Relaxed structures from a DFT study of these cases:
- an N vacancy with added H near the interface of Al2O3 on GaN(0001)
- an N vacancy near the interface of Al2O3 on GaN(0001)

They can include metastable forms and reference structures, such as a clean host or a free molecule. Learned potentials proposed many of the starting structures, and made any amorphous part.

A periodic cell (Al52Ga75H5N74O79, charge -2), relaxed in r2SCAN:
285
Lattice="11.4785 0 0 -0.4415 11.47 0 -0.3313 -0.3754 23.6772" pbc="T T T"
N 2.517 4.008 0.048
N 7.845 5.494 0.027
N 0.783 10.091 0.026
N 8.727 2.459 0.105
N 10.939 4.784 0.105
N 6.948 8.556 0.142
N 6.525 0.176 0.22
N 0.323 1.693 0.17
N 4.739 6.264 0.163
N 1.673 7.064 0.234
N 3.896 9.365 0.175
N 10.026 7.837 0.288
N 9.138 10.899 0.268
Ga 5.143 1.485 0.669
Ga 2.146 2.202 0.685
Ga 7.34 3.739 0.677
Ga 4.297 4.467 0.74
Ga 2.535 10.629 0.732
Ga 8.284 0.736 0.848
Ga 10.463 3.012 0.764
Ga 1.214 5.241 0.779
Ga 9.562 6.002 0.79
Ga 6.544 6.752 0.77
Ga 3.47 7.574 0.808
Ga 0.328 8.358 0.819
Ga 5.656 9.832 0.819
Ga 10.952 11.344 0.782
Ga 8.668 9.093 0.876
N 5.17 1.453 2.653
N 2.096 2.211 2.651
N 10.483 2.977 2.706
N 7.376 3.737 2.668
N 4.292 4.495 2.694
N 1.211 5.266 2.715
N 9.588 6.015 2.73
N 6.517 6.794 2.72
N 3.426 7.57 2.735
N 0.335 8.338 2.744
N 5.637 9.865 2.748
N 2.53 10.634 2.684
N 10.934 11.387 2.716
N 8.27 0.701 2.768
N 8.7 9.103 2.789
Ga 3.414 0.948 3.338
Ga 5.62 3.226 3.339
Ga 6.49 0.194 3.369
Ga 0.339 1.707 3.353
Ga 8.708 2.493 3.373
Ga 2.534 3.984 3.353
Ga 10.923 4.757 3.374
Ga 7.821 5.506 3.369
Ga 4.748 6.277 3.353
Ga 1.658 7.049 3.371
Ga 10.032 7.806 3.366
Ga 6.939 8.575 3.409
Ga 3.856 9.367 3.359
Ga 0.782 10.126 3.375
Ga 9.163 10.891 3.393
N 6.499 0.195 5.31
N 3.405 0.954 5.289
N 0.33 1.706 5.301
N 8.714 2.48 5.32
N 5.618 3.242 5.294
N 2.526 3.994 5.298
N 10.913 4.757 5.311
N 7.82 5.525 5.314
N 4.743 6.295 5.293
N 1.645 7.053 5.298
N 10.021 7.806 5.294
N 6.944 8.593 5.341
N 3.856 9.374 5.292
N 0.772 10.13 5.296
N 9.165 10.885 5.329
Ga 4.287 4.521 5.949
Ga 3.414 7.582 5.931
Ga 0.307 8.339 5.923
Ga 11.375 -0.078 5.981
Ga 8.275 0.686 5.965
Ga 5.165 1.463 5.951
Ga 2.084 2.221 5.98
Ga 10.488 2.974 5.977
Ga 7.381 3.748 5.969
Ga 1.198 5.272 5.967
Ga 9.589 6.032 5.972
Ga 6.5 6.806 5.975
Ga 8.729 9.092 5.981
Ga 5.617 9.879 5.967
Ga 2.53 10.636 5.959
N 3.417 7.605 7.842
N 0.27 8.36 7.809
N -0.096 -0.088 7.918
N 8.282 0.675 7.908
N 5.154 1.478 7.889
N 2.075 2.225 7.936
N 10.489 2.952 7.921
N 7.378 3.749 7.916
N 4.277 4.548 7.894
N 1.175 5.265 7.895
N 9.576 6.02 7.909
N 6.504 6.829 7.917
N 8.742 9.093 7.917
N 5.628 9.905 7.902
N 2.528 10.64 7.889
Ga 8.714 2.459 8.545
Ga 5.588 3.263 8.529
Ga 4.708 6.356 8.539
Ga 6.968 8.634 8.54
Ga 6.496 0.233 8.55
Ga 3.399 0.936 8.568
Ga 0.319 1.665 8.614
Ga 2.511 4.033 8.568
Ga 10.887 4.752 8.585
Ga 7.814 5.546 8.577
Ga 1.617 7.108 8.565
Ga 10.071 7.791 8.611
Ga 3.851 9.368 8.552
Ga 0.776 10.067 8.579
Ga 9.186 10.872 8.581
N 6.497 0.346 10.494
N 3.38 0.953 10.515
N 8.688 2.438 10.478
N 5.561 3.298 10.466
N 2.507 4.055 10.534
N 10.756 4.643 10.54
N 7.745 5.537 10.542
N 4.709 6.413 10.475
N 10.063 7.709 10.538
N 7 8.7 10.478
N 3.962 9.501 10.469
N 0.848 9.961 10.502
N 9.218 10.866 10.53
N 0.312 1.589 10.597
Ga 1.141 7.738 10.81
Ga 5.685 10.023 11.031
Ga 2.074 2.23 11.12
Ga 10.433 2.862 11.134
Ga 7.351 3.718 11.053
Ga 4.298 4.634 11.084
Ga 1.037 5.324 11.102
Ga 6.476 6.913 11.097
Ga 8.841 9.064 11.105
Ga 8.293 0.665 11.185
Ga 5.092 1.555 11.167
Ga 9.512 6.004 11.223
Ga 2.529 10.601 11.167
Ga 3.45 7.773 11.264
Ga -0.465 11.148 11.264
H -0.349 7.603 12.578
H 8.325 0.601 12.721
O 7.293 3.315 12.88
O 0.988 4.708 12.904
O 4.823 4.817 12.939
O 6.659 7.432 12.881
O 5.414 10.213 12.869
O 4.667 1.972 13
O 1.847 2.177 12.985
O 4.16 7.633 13.033
O 9.09 8.967 12.978
O 10.37 2.825 13.113
O -0.248 10.682 13.114
O 2.564 10.791 13.073
O 9.075 6.103 13.162
O 0.054 7.727 13.459
Al 0.558 3.226 13.742
Al 8.214 7.636 13.712
Al 5.464 8.645 13.722
Al 5.613 3.325 13.765
Al 8.711 2.876 13.91
Al 4.134 6.132 13.929
Al 0.855 6.156 13.887
Al 4.132 11.006 13.967
Al 10.554 9.258 14.139
Al 3.021 2.282 14.342
Al 1.144 11.074 14.296
O 2.464 6.16 14.611
O 8.664 1.318 14.809
Al 9.401 5.715 14.941
O 6.897 8.569 14.937
O 5.574 0.541 15.03
O 4.166 3.525 14.993
O -0.285 5.294 14.956
O 4.388 9.503 14.973
O 3.149 0.65 15.168
O 0.458 0.736 15.207
O 6.68 2.984 15.241
O 8.954 4.027 15.185
O 9.494 7.616 15.176
O 0.686 9.564 15.248
O 1.486 3.029 15.275
O 9.417 10.263 15.29
Al 10.182 0.522 15.399
O 4.841 6.534 15.494
Al 7.053 1.194 15.63
O 7.515 5.944 15.756
Al 7.928 9.615 15.991
Al 6.403 7.255 16.196
Al 7.455 4.224 16.311
Al 2.732 6.56 16.327
Al 4.538 0.886 16.516
Al 0.72 2.038 16.616
O 7.212 11.07 16.589
Al 4.33 3.986 16.696
Al 0.003 5.258 16.694
Al 4.157 9.26 16.655
O 10.39 1.598 16.793
O 0.935 6.754 16.768
O 2.749 8.267 16.767
Al 0.979 8.771 16.823
O 9.826 5.857 17.056
Al 9.526 7.609 17.055
O 6.186 1.48 17.248
O 7.922 8.306 17.188
O 3.827 2.38 17.294
O 5.912 4.482 17.401
O 3.168 5.194 17.405
O 5.361 8.15 17.411
O 10.743 8.826 17.443
O 0.231 3.707 17.502
O 4.027 10.813 17.501
O 8.522 3.843 17.788
Al 9.521 2.452 18.021
Al 7.133 0.354 18.101
O 1.547 1.396 18.114
O 1.538 9.758 18.434
O 8.52 1.156 18.734
Al 9.071 5.365 18.735
Al 3.304 2.306 18.975
Al 1.561 -0.078 19.129
O 9.654 7.215 19.101
Al 5.056 7.689 19.087
Al 10.291 9.309 19.096
Al 5.878 4.622 19.208
O -0.614 11.031 19.246
Al 2.903 5.332 19.33
O 5.928 10.785 19.292
O 10.577 2.219 19.447
Al 0.336 3.488 19.359
O 2.166 3.663 19.416
O 4.628 6.011 19.393
O 8.71 10.126 19.388
Al 4.112 10.654 19.392
O 10.703 4.955 19.506
O 1.626 6.636 19.451
O 3.74 8.821 19.475
O 3.395 0.581 19.604
Al 9.894 0.507 19.672
O 4.819 3.243 19.692
O 7.523 5.196 19.718
Al 1.927 8.442 19.654
Al -0.225 6.678 19.871
Al 7.139 9.65 19.851
O 6.495 8.072 19.956
O 0.096 8.511 20.109
O 1.574 -0.309 21.109
O 6.73 2.07 21.341
O 0.523 3.601 21.308
O 3.027 5.16 21.293
O 3.978 10.626 21.343
O 9.34 0.644 21.4
O 3.399 2.272 21.549
O 5.788 4.769 21.525
O 2.028 8.629 21.479
Al 5.233 2.925 21.555
O 8.949 3.85 21.574
O 10.783 6.322 21.598
O 7.241 9.751 21.627
Al 3.143 0.449 21.667
Al 7.586 5.128 21.653
O 8.009 6.914 21.734
O 4.82 7.634 21.74
Al 2.232 3.644 21.823
O 10.015 9.268 21.757
Al 0.466 9.582 21.763
Al 8.341 2.132 21.902
Al 10.6 4.511 21.896
Al 6.621 8.066 21.891
Al 4.462 5.892 21.984
Al 3.655 8.996 21.999
Al 9.611 7.533 22.143
Al 8.756 10.485 22.128
H -0.031 1.305 22.827
H 6.227 -0.226 22.877
H 1.342 6.718 22.892
N 3.076 0.512 23.638
N 5.25 2.864 23.637

A periodic cell (Al52Ga75H5N74O79, charge -2), relaxed in r2SCAN:
285
Lattice="11.4785 0 0 -0.4415 11.47 0 -0.3313 -0.3754 23.6772" pbc="T T T"
N 7.864 5.494 0.029
N 0.797 10.09 0.026
N 8.742 2.454 0.098
N 2.529 4.002 0.08
N 10.956 4.785 0.103
N 6.967 8.552 0.141
N 6.542 0.172 0.227
N 0.339 1.686 0.176
N 4.753 6.262 0.15
N 1.688 7.061 0.236
N 3.913 9.364 0.188
N 10.048 7.832 0.27
N 9.156 10.889 0.267
Ga 5.162 1.484 0.678
Ga 2.161 2.189 0.698
Ga 7.358 3.737 0.674
Ga 4.318 4.47 0.748
Ga 2.548 10.625 0.743
Ga 8.304 0.73 0.847
Ga 10.476 3.009 0.759
Ga 1.223 5.243 0.793
Ga 9.578 6.005 0.791
Ga 6.557 6.748 0.77
Ga 3.487 7.568 0.811
Ga 0.344 8.357 0.822
Ga 5.676 9.826 0.829
Ga 10.967 11.336 0.792
Ga 8.689 9.081 0.877
N 5.182 1.45 2.662
N 2.108 2.201 2.659
N 10.494 2.972 2.704
N 7.39 3.735 2.669
N 4.307 4.496 2.7
N 1.221 5.263 2.726
N 9.602 6.022 2.734
N 6.524 6.792 2.725
N 3.435 7.564 2.74
N 0.35 8.334 2.749
N 2.539 10.626 2.7
N 10.949 11.378 2.729
N 8.284 0.695 2.769
N 8.72 9.094 2.796
N 5.649 9.859 2.759
Ga 3.427 0.941 3.349
Ga 5.633 3.226 3.346
Ga 6.504 0.19 3.374
Ga 0.349 1.702 3.359
Ga 8.719 2.489 3.374
Ga 2.548 3.977 3.351
Ga 10.928 4.753 3.375
Ga 7.834 5.507 3.371
Ga 4.756 6.277 3.369
Ga 1.669 7.046 3.385
Ga 10.056 7.806 3.392
Ga 6.956 8.571 3.415
Ga 3.867 9.357 3.375
Ga 0.792 10.113 3.401
Ga 9.174 10.886 3.403
N 6.506 0.192 5.314
N 3.416 0.948 5.3
N 0.337 1.701 5.309
N 8.718 2.477 5.322
N 5.627 3.242 5.301
N 2.539 3.981 5.29
N 10.909 4.752 5.308
N 7.83 5.53 5.317
N 4.741 6.296 5.312
N 1.651 7.038 5.311
N 10.056 7.812 5.328
N 3.861 9.36 5.313
N 0.778 10.108 5.331
N 9.172 10.885 5.342
N 6.96 8.593 5.35
Ga 11.384 -0.082 5.993
Ga 8.276 0.687 5.976
Ga 5.178 1.463 5.96
Ga 2.093 2.218 5.987
Ga 10.491 2.971 5.98
Ga 7.39 3.752 5.971
Ga 4.289 4.516 5.96
Ga 1.203 5.248 5.957
Ga 9.599 6.035 5.982
Ga 6.503 6.805 5.978
Ga 3.401 7.571 5.974
Ga 0.346 8.312 6.001
Ga 8.745 9.09 5.995
Ga 5.625 9.877 5.973
Ga 2.539 10.633 5.974
N -0.087 -0.091 7.933
N 8.272 0.681 7.921
N 5.168 1.483 7.899
N 2.081 2.214 7.944
N 10.48 2.948 7.924
N 7.384 3.764 7.916
N 4.269 4.542 7.905
N 1.165 5.197 7.86
N 9.586 6.042 7.922
N 6.497 6.836 7.916
N 3.376 7.595 7.893
N 0.356 8.31 7.92
N 8.768 9.092 7.936
N 5.631 9.904 7.908
N 2.535 10.647 7.904
Ga 5.597 3.273 8.534
Ga 4.697 6.357 8.544
Ga 6.976 8.636 8.536
Ga 6.49 0.227 8.582
Ga 3.414 0.945 8.57
Ga 0.321 1.678 8.615
Ga 8.709 2.469 8.556
Ga 2.506 4.015 8.596
Ga 10.884 4.748 8.586
Ga 7.818 5.565 8.576
Ga 10.112 7.8 8.633
Ga 3.853 9.366 8.551
Ga 0.793 10.071 8.605
Ga 9.183 10.889 8.58
Ga 1.619 6.972 8.73
N 6.474 0.331 10.537
N 3.404 0.99 10.514
N 8.698 2.485 10.487
N 5.583 3.331 10.468
N 10.787 4.738 10.544
N 7.758 5.602 10.53
N 4.639 6.45 10.465
N 7.02 8.705 10.463
N 3.929 9.503 10.463
N 0.825 10.094 10.532
N 9.201 10.916 10.524
N 0.304 1.666 10.603
N 2.506 4.054 10.595
N 10.196 7.787 10.578
Ga 1.107 5.619 10.936
Ga 7.369 3.78 11.046
Ga 2.079 2.225 11.136
Ga 4.301 4.66 11.077
Ga 6.426 6.934 11.084
Ga 8.851 9.107 11.085
Ga 5.672 9.979 11.075
Ga 8.277 0.708 11.191
Ga 5.102 1.598 11.195
Ga 10.447 2.966 11.152
Ga 9.537 6.077 11.246
Ga 3.252 7.814 11.217
Ga 2.555 10.662 11.16
Ga -0.502 11.275 11.24
Ga 0.744 8.19 11.438
H 1.817 4.226 12.616
H 8.291 0.643 12.729
O 7.284 3.399 12.878
O 4.751 4.849 12.928
O 6.619 7.412 12.853
O 3.991 7.608 12.931
O 9.07 9.028 12.932
O 5.419 10.037 12.909
O 1.905 1.96 13.035
O 4.657 2.082 13.013
O -0.208 10.714 13.04
O 10.315 2.776 13.086
O 9.019 6.161 13.113
O 2.626 10.826 13.063
O 1.029 4.34 13.162
O 0.19 7.891 13.35
Al 0.811 6.181 13.664
Al 8.175 7.713 13.661
Al 5.619 3.418 13.763
Al 5.367 8.411 13.816
Al 0.493 2.734 13.902
Al 8.681 2.888 13.898
Al 4.018 6.156 13.909
Al 4.19 10.838 13.947
Al 10.595 9.25 14.019
Al 1.609 -0.201 14.173
Al 3.102 2.313 14.373
O 2.383 6.152 14.666
O 0.244 1.068 14.831
O 8.619 1.346 14.825
O -0.347 5.455 14.851
Al 9.343 5.767 14.864
O 6.964 8.62 14.885
O 5.5 0.504 14.99
O 4.194 3.609 15.013
O 4.303 9.418 15.002
O 5.075 6.845 15.11
O 9.511 7.656 15.128
O 3.035 0.713 15.239
O 6.687 2.985 15.228
O 9.007 4.031 15.169
O 9.465 10.262 15.219
O 0.719 9.922 15.3
Al 10.105 0.515 15.351
O 1.542 3.015 15.4
Al 6.99 1.175 15.602
O 7.519 5.923 15.694
Al 7.987 9.622 15.945
Al 6.494 7.307 16.139
Al 7.494 4.215 16.304
Al 2.363 6.448 16.428
Al 4.475 0.818 16.509
O 7.243 11.07 16.545
Al -0.197 5.061 16.568
Al 0.714 1.998 16.654
Al 4.355 3.967 16.728
Al 4.045 9.117 16.664
O 2.523 8.203 16.772
O 10.462 1.296 16.883
Al 0.996 9.218 16.867
O 9.714 5.832 17.018
Al 9.598 7.607 17.008
O 0.799 6.321 17.109
O 7.96 8.296 17.142
O 6.136 1.409 17.216
O 3.838 2.364 17.295
O 5.944 4.486 17.395
O 3.275 5.247 17.393
O 5.315 8.043 17.369
O 10.808 8.86 17.416
O -0.078 3.517 17.461
O 3.97 10.726 17.464
O 8.543 3.77 17.769
Al 9.654 2.431 17.971
Al 7.17 0.352 18.066
O 1.548 1.379 18.13
O 1.587 9.867 18.485
O 8.538 1.175 18.707
Al 9.075 5.329 18.694
Al 3.317 2.317 18.973
O 9.717 7.253 19.047
Al 5.073 7.66 19.071
Al 10.277 9.258 19.105
Al 1.542 -0.028 19.226
Al 5.904 4.62 19.204
O 5.925 10.784 19.246
O 2.135 3.683 19.302
Al 2.93 5.327 19.328
O 8.697 10.112 19.348
O -0.614 10.989 19.307
Al 0.318 3.472 19.379
O 4.66 5.996 19.44
O 3.754 8.804 19.425
Al 4.106 10.644 19.351
O 10.603 2.174 19.495
O 10.711 4.943 19.472
O 1.709 6.649 19.529
O 3.419 0.6 19.613
Al 9.88 0.483 19.654
O 4.816 3.257 19.686
O 7.552 5.189 19.702
Al 1.955 8.447 19.657
Al -0.164 6.66 19.792
Al 7.129 9.661 19.841
O 6.504 8.074 19.938
O 0.14 8.508 20.083
O 1.588 -0.272 21.141
O 6.737 2.077 21.338
O 0.553 3.615 21.304
O 3.059 5.109 21.293
O 3.998 10.617 21.327
O 9.326 0.624 21.39
O 3.402 2.281 21.55
O 5.82 4.764 21.527
O 10.806 6.318 21.549
O 2.053 8.669 21.479
Al 5.244 2.935 21.555
O 8.971 3.847 21.574
Al 7.613 5.124 21.648
O 7.249 9.748 21.617
Al 3.18 0.453 21.674
O 8.029 6.912 21.72
O 4.834 7.638 21.739
O 10.032 9.261 21.73
Al 0.48 9.591 21.756
Al 8.354 2.125 21.888
Al 2.243 3.639 21.876
Al 10.62 4.52 21.893
Al 6.638 8.062 21.883
Al 4.482 5.887 21.962
Al 3.677 9.004 22.016
Al 9.641 7.52 22.119
Al 8.768 10.474 22.125
H -0.011 1.289 22.832
H 6.241 -0.232 22.883
H 1.352 6.711 22.893
N 3.099 0.508 23.646
N 5.263 2.862 23.64

A periodic cell (Al52Ga75H5N74O79, charge -2), relaxed in r2SCAN:
285
Lattice="11.4785 0 0 -0.4415 11.47 0 -0.3313 -0.3754 23.6772" pbc="T T T"
N 7.857 5.491 0.024
N 0.791 10.087 0.026
N 8.738 2.454 0.104
N 2.526 4.005 0.051
N 10.948 4.782 0.109
N 6.962 8.552 0.14
N 6.538 0.174 0.217
N 0.332 1.686 0.174
N 4.749 6.26 0.159
N 1.682 7.061 0.234
N 3.905 9.364 0.173
N 10.036 7.832 0.291
N 9.149 10.892 0.277
Ga 5.153 1.482 0.665
Ga 2.154 2.197 0.687
Ga 7.351 3.735 0.675
Ga 4.308 4.462 0.736
Ga 2.542 10.626 0.733
Ga 10.473 3.007 0.766
Ga 1.223 5.238 0.783
Ga 9.573 6.001 0.798
Ga 6.556 6.748 0.766
Ga 3.479 7.572 0.805
Ga 0.338 8.355 0.824
Ga 5.669 9.828 0.815
Ga 10.964 11.337 0.792
Ga 8.297 0.732 0.851
Ga 8.681 9.085 0.886
N 5.182 1.446 2.648
N 2.107 2.205 2.651
N 10.498 2.971 2.708
N 7.392 3.732 2.665
N 4.306 4.486 2.687
N 1.224 5.261 2.718
N 9.606 6.016 2.739
N 6.536 6.788 2.713
N 3.441 7.565 2.732
N 0.351 8.332 2.748
N 5.656 9.859 2.743
N 2.536 10.629 2.686
N 10.951 11.376 2.727
N 8.287 0.696 2.771
N 8.723 9.093 2.8
Ga 3.426 0.942 3.336
Ga 5.635 3.22 3.336
Ga 4.767 6.268 3.34
Ga 3.871 9.367 3.348
Ga 6.505 0.19 3.364
Ga 0.352 1.699 3.358
Ga 8.723 2.49 3.374
Ga 2.548 3.978 3.351
Ga 10.937 4.751 3.381
Ga 7.838 5.501 3.37
Ga 1.671 7.044 3.375
Ga 10.059 7.802 3.392
Ga 6.958 8.567 3.406
Ga 0.793 10.111 3.396
Ga 9.179 10.884 3.401
N 6.518 0.194 5.303
N 3.417 0.949 5.285
N 0.344 1.692 5.307
N 8.733 2.477 5.32
N 5.637 3.233 5.289
N 2.542 3.984 5.293
N 10.929 4.75 5.317
N 7.843 5.519 5.313
N 4.771 6.279 5.271
N 1.669 7.042 5.298
N 10.065 7.803 5.329
N 6.971 8.583 5.338
N 3.873 9.381 5.276
N 0.781 10.101 5.325
N 9.185 10.877 5.338
Ga 5.178 1.456 5.946
Ga 4.304 4.512 5.939
Ga 3.447 7.576 5.898
Ga 5.64 9.872 5.946
Ga -0.084 -0.091 5.999
Ga 8.294 0.683 5.961
Ga 2.098 2.215 5.981
Ga 10.507 2.967 5.982
Ga 7.398 3.743 5.969
Ga 1.22 5.266 5.973
Ga 9.608 6.026 5.982
Ga 6.519 6.796 5.968
Ga 0.358 8.306 5.999
Ga 8.754 9.084 5.99
Ga 2.54 10.634 5.958
N 3.492 7.614 7.781
N -0.074 -0.107 7.941
N 8.305 0.674 7.9
N 5.164 1.47 7.885
N 2.086 2.215 7.935
N 10.503 2.941 7.928
N 7.393 3.747 7.917
N 4.291 4.536 7.882
N 1.189 5.248 7.89
N 9.59 6.022 7.922
N 6.532 6.819 7.909
N 0.36 8.292 7.919
N 8.776 9.081 7.931
N 5.664 9.903 7.876
N 2.526 10.644 7.888
Ga 6.518 0.225 8.524
Ga 8.726 2.456 8.549
Ga 5.602 3.256 8.522
Ga 4.734 6.346 8.51
Ga 6.987 8.622 8.528
Ga 3.877 9.383 8.486
Ga 3.404 0.936 8.575
Ga 0.337 1.659 8.627
Ga 2.521 4.022 8.564
Ga 10.9 4.748 8.582
Ga 7.829 5.543 8.587
Ga 10.107 7.779 8.63
Ga 0.796 10.044 8.622
Ga 9.198 10.871 8.587
Ga 1.739 7.044 8.698
N 3.907 9.492 10.409
N 6.501 0.307 10.454
N 3.368 0.964 10.527
N 8.682 2.44 10.482
N 5.566 3.289 10.462
N 2.5 4.063 10.524
N 10.727 4.664 10.533
N 4.667 6.412 10.46
N 6.988 8.687 10.469
N 9.207 10.878 10.535
N 0.318 1.611 10.622
N 7.73 5.564 10.555
N 10.1 7.744 10.574
N 0.803 9.97 10.562
Ga 3.1 7.705 10.796
Ga 1.028 5.43 10.986
Ga 5.635 9.988 10.99
Ga 5.124 1.518 11.122
Ga 10.43 2.887 11.13
Ga 7.352 3.731 11.058
Ga 4.287 4.625 11.053
Ga 6.418 6.924 11.092
Ga 8.813 9.082 11.107
Ga 8.271 0.664 11.179
Ga 2.079 2.265 11.162
Ga 2.516 10.607 11.17
Ga 9.505 6.023 11.252
Ga -0.492 11.201 11.282
Ga 0.636 7.931 11.377
H 8.3 0.606 12.716
O 0.99 4.867 12.834
O 5.38 10.247 12.826
O 7.298 3.309 12.884
O 4.819 4.755 12.921
O 6.536 7.446 12.899
O 4.853 1.735 12.99
O 1.857 2.345 13.036
O 9.009 8.969 12.971
O 10.374 2.898 13.105
O 4.074 7.634 13.15
O -0.281 10.691 13.124
O 2.542 10.829 13.075
O 8.988 6.097 13.158
H 3.212 8.054 13.305
O 0.1 7.797 13.365
Al 5.613 3.224 13.742
Al 0.513 3.442 13.746
Al 8.143 7.631 13.699
Al 5.448 8.734 13.745
Al 8.723 2.877 13.896
Al 0.809 6.276 13.872
Al 4.15 11.219 13.877
Al 4.139 6.008 13.982
Al 10.552 9.176 14.074
Al 1.124 11.061 14.298
Al 2.836 2.359 14.524
O 2.452 6.16 14.611
O 8.676 1.322 14.802
O -0.295 5.256 14.898
Al 9.369 5.715 14.92
O 6.875 8.587 14.943
O 4.335 9.569 14.93
O 4.128 3.527 14.968
O 5.614 0.512 15.099
O 9.506 7.605 15.145
O 0.472 0.743 15.226
O 3.159 0.718 15.178
O 8.943 4.02 15.183
O 6.649 2.979 15.256
O 1.375 3.107 15.332
O 0.713 9.578 15.257
O 9.425 10.236 15.271
Al 10.189 0.493 15.387
O 4.853 6.457 15.519
Al 7.082 1.2 15.664
O 7.515 5.947 15.732
Al 7.939 9.62 15.994
Al 6.402 7.25 16.197
Al 7.455 4.223 16.307
Al 2.696 6.542 16.339
Al 4.561 0.891 16.533
Al 0.659 2.023 16.646
Al 4.136 9.281 16.615
O 7.259 11.084 16.62
Al 4.358 4.006 16.685
Al -0.017 5.22 16.659
O 0.914 6.718 16.746
O 10.359 1.547 16.814
O 2.744 8.253 16.756
Al 0.983 8.793 16.821
O 9.823 5.849 17.031
Al 9.541 7.604 17.03
O 7.927 8.286 17.167
O 6.204 1.488 17.285
O 3.84 2.4 17.281
O 5.929 4.494 17.408
O 3.165 5.181 17.401
O 5.348 8.166 17.381
O 10.749 8.824 17.434
O 0.156 3.683 17.52
O 4.019 10.814 17.502
O 8.526 3.841 17.784
Al 9.533 2.457 18.038
Al 7.154 0.36 18.13
O 1.549 1.395 18.106
O 1.543 9.757 18.43
Al 9.074 5.367 18.727
O 8.522 1.175 18.777
Al 3.304 2.314 18.962
Al 1.565 -0.077 19.128
O 9.662 7.211 19.082
Al 5.054 7.698 19.063
Al 10.292 9.303 19.088
Al 5.882 4.629 19.218
O -0.609 11.024 19.244
Al 2.907 5.329 19.33
O 5.929 10.78 19.296
Al 0.33 3.494 19.378
O 2.157 3.665 19.4
O 4.63 6.019 19.38
O 1.629 6.636 19.441
O 8.711 10.122 19.376
Al 4.113 10.653 19.388
O 10.593 2.209 19.465
O 10.697 4.956 19.515
O 3.741 8.82 19.473
O 3.396 0.587 19.596
Al 9.903 0.502 19.682
O 4.814 3.251 19.689
O 7.532 5.197 19.717
Al 1.929 8.44 19.653
Al -0.224 6.677 19.866
O 6.494 8.069 19.942
Al 7.143 9.646 19.852
O 0.099 8.509 20.103
O 1.579 -0.31 21.106
O 6.737 2.072 21.336
O 0.531 3.611 21.312
O 3.036 5.156 21.286
O 3.978 10.626 21.338
O 9.349 0.634 21.409
O 3.402 2.273 21.548
O 5.795 4.772 21.514
O 2.032 8.627 21.477
Al 5.238 2.923 21.552
O 8.958 3.847 21.575
O 10.79 6.325 21.597
O 7.251 9.743 21.625
Al 3.147 0.45 21.667
Al 7.597 5.125 21.651
O 8.017 6.913 21.729
O 4.828 7.634 21.74
Al 2.239 3.644 21.831
O 10.022 9.265 21.757
Al 0.47 9.58 21.764
Al 8.349 2.128 21.9
Al 10.604 4.515 21.902
Al 6.628 8.061 21.889
Al 4.469 5.893 21.981
Al 3.66 8.996 21.996
Al 9.617 7.531 22.148
Al 8.763 10.478 22.138
H -0.025 1.293 22.831
H 6.242 -0.227 22.874
H 1.347 6.715 22.892
N 3.084 0.509 23.637
N 5.26 2.861 23.631
